{"compound": "Zn substituting for Al at the Σ3 (112)[1-10] symmetric tilt grain boundary in CsCl-type RhAl", "system": "substituting on the most compressed Al site, one solute atom per 0.87 nm²", "method": "DFT (r2SCAN)", "remark": "not checked against measurements", "segregation energy relative to a substitutional site in bulk RhAl (negative = favorable segregation) [eV]": 0.16}